Compound  Space group  Method  Mean atomic volume [Å³ per atom]
BaCa2Sn  Cmcm, orthorhombic  HSE06  40.7